[r2SCAN + T-matrix and Boltzmann transport] ZnInGaO4 (indium gallium zinc oxide) [R3m], Co_In, ordered cell, 1 × 10²⁰ defects per cm³, each with charge +1 and 1 unpaired spin, no phonon scattering by free carriers (remark: this method missed its lab check on dopants that give free carriers; the defect's scattering is probably a little low; leaves out scattering by the defect's spin or reorientation; the change in the bonds probably reaches beyond the atoms calculated; the real, disordered material conducts heat much less well): lattice thermal conductivity perpendicular to the c axis at 300 K = 24.1 W/m-K, phonon thermal conductivity parallel to the c-axis at T = 300 K = 16.0 W/m-K
[PBEsol (partly with r2SCAN force constants) + T-matrix and Boltzmann transport] alpha-aluminum oxide [R-3c], Se_O, charge state +4, off-site Se (interstitial–vacancy-like), free-carrier scattering neglected, defect concentration 1×10²⁰ cm⁻³, directionally averaged (remark: the same calculation in r2SCAN missed its lab check on dopants that give free carriers; the defect's scattering is probably a little low): lattice thermal conductivity at 300 K with a boundary scattering length of 20 nm = 8.51 W/m-K, lattice thermal conductivity at 300 K with a boundary scattering length of 100 nm = 12.1 W/m-K, lattice thermal conductivity at 300 K with a boundary scattering length of 1000 nm = 17.4 W/m-K